Computed values

formula; symmetry; case; experiment; functional; remark; result
InAlO3; P63/mmc; +2% biaxial strain in the (10-10) plane; -; r2SCAN meta-GGA; without LO-TO splitting; highest phonon wavenumber at q = 0 (without LO–TO splitting) 739 cm^-1
α-strontium disilicide; -; -; -; SevenNet-0 (machine-learned potential); without LO-TO splitting; highest phonon wavenumber at q = 0 (without LO–TO splitting) 323 cm^-1
ordered Ba0.5Ca0.5RuO3; #123; -; -; SevenNet-l3i5 (machine-learned potential); -; formation energy per atom -1.7 eV per atom
TaMoS2Se2; #156; -; -; rev-vdW-DF2; -; average DOS within approximately ±0.4 eV of the Fermi level 0.352 states/eV per atom
PtPb4; #68; -; -; rev-vdW-DF2; -; average DOS within approximately ±0.2 eV of the Fermi level 0.452 states/eV per atom
Ru5CuAl6; Cmmm; -2.4% uniaxial strain along [001]; -; PET-OMAD-S (machine-learned potential); -; atomic volume 13 A^3/atom
CuSn4; Ccce; -3% biaxial strain in the (010) plane; -; DFT (PBEsol); -; average DOS within approximately ±0.2 eV of the Fermi level 0.438 states/eV per atom
AsAl3B2N6; #156; -; -; rev-vdW-DF2; -; "cell parameter a 2.920 angstrom; c 15.46 angstrom; crystallographic density Dx 3.804 g/cc; average nearest-neighbour interatomic distance 1.738 angstrom; minimum first-shell coordination distance d_min of B 1.519 angstrom; maximum first-shell B–neighbour separation r_max 1.737 angstrom"
CaMnPb2; #119; -; -; SevenNet-l3i5 (machine-learned potential); -; atomic volume 27 A^3/atom
indium monoselenide (InSe); #194; wurtzite-type initial configuration; InSe (phase not stated): density = 5.55 g/cm³; PBE+D3(BJ); -; "crystallographic density Dx 5.286 g/cc; average nearest-neighbour interatomic distance 2.855 angstrom; cell parameter a 4.945 angstrom; c 5.748 angstrom; minimum In–neighbor distance d_min 2.855 angstrom"
InCuP2O6; #5; -; -; MACE-MPA-0+D3(BJ) (machine-learned potential); -; atomic volume 13 A^3/atom
Sb7As; R3m; -; -; MACE-MPA-0 (machine-learned potential); -; formation energy per atom 0.0 eV per atom
AuGaBr4; #12; -; -; GW (G0W0@PBE); -; calculated energy band gap 3.0 eV
TaMoPt4Si6; #6; -0.8% axial strain in the [001] direction; -; MACE-MPA-0 (machine-learned potential); -; atomic volume 15 A^3/atom
M6C-type W3Fe3C; -; -; -; DFT (PBE); -; formation energy per atom 0.0 eV per atom
ordered Sn0.125Si0.375Ge0.5; #6; -; -; r2SCAN meta-GGA; doubtful: it includes the strain energy of another functional's geometry; formation energy per atom 0.1 eV per atom